DFT results

Calculations on the gas-phase reaction Sb(N(CH3)2)3 + Si2H6 → SbH(N(CH3)2)2 + CH3N(CH3)SiH2SiH3 with ωB97X-D3(BJ) yield an interatomic distance R(Sb-H) of the newly created bond in the first product of 1.71 Å, a BO_Mayer(Sb–H) of the new bond in product 1 of 0.96, a Hirshfeld charge q(Sb) in the first product of 0.37 e, a new Si–N bond length in the second product of 1.72 Å, a Mayer bond order of the second product's new silicon–nitrogen bond of 1.12 and a Hirshfeld net atomic charge on the silicon atom at the site of reaction in the second product of 0.26 e.